Simulation summary

Compound & Space group & Case & measured & Functional & Result \\
\hline
Zn2Ga2O5 & P63/mmc & - & - & PBEsol & average volume per atom 10.9 Å³/atom \\
WMoN2 & P-3m1 & +2.4% biaxial strain in the (10-10) plane & - & LDA & density of states within about 0.2 eV of the Fermi energy 0.504 states/eV per atom; ⟨vF⟩ 6.671 10⁵ m/s \\
TaMoO4 & P21/c, No. 14 & +2.25% [001]/[010] shear strain & - & PBE & largest single-site spin moment (m_max) 2.366 μB; strain energy 1.674 meV per atom; shear stress 2.151 GPa \\
galena (PbS) & Fm-3m, No. 225 & at 2 GPa & PbS (Fm-3m) at ambient pressure: electron mass 0.1 m_e & GLLB-SC & effective mass of electrons 0.18 m_0 \\